With ωB97M-V/SMD//B3LYP-D4, we obtain for the second intermediate in the aqueous cleavage of the Sn-O bond of Sn(OH)3-OSn(OH)3 (a cluster model of SnO2) by oxalic acid (3 further explicit waters, etchant at 1 mol/L, a path on which the metal first binds the new group; at this point: with the bond whole and a new group other than water on the metal) a Wiberg bond index of the Sn–O bond to the leaving group of 0.38.

With ωB97M-V/SMD//B3LYP-D4, we obtain for the second transition state in the aqueous cleavage of the Sn-O bond of SnF3-OSi(OH)3 (a cluster model of a silicate of Sn) by HF with H3O⁺ (3 further explicit waters, etchant at 1 mol/L, its parts already together, a path on which the metal first binds the new group; at this point: H transfer) a Wiberg bond index of the Sn–O bond to the leaving group of 0.41, an intrinsic atomic orbital partial charge on the central tin atom of 2.14 e and an IAO partial charge of the leaving oxygen atom of -0.93 e.